{"formula": "solid Mn(C10H27Si3)(C9H21Si2) (C10H27Si3 has SMILES C[Si](C)(C)[C-]([Si](C)(C)C)[Si](C)(C)C, C9H21Si2 has SMILES C[Si](C)(C)C=C[CH-][Si](C)(C)C)", "case": "crystal of discrete molecules packed in P-1, 2 f.u. in the primitive cell", "xc": "rev-vdW-DF2", "average Mn–C bond length [Å]": 2.222, "shortest intermolecular H···H distance [Å]": 2.14, "shortest intermolecular d(C···H) [Å]": 2.88, "shortest intermolecular C···C distance [Å]": 3.61}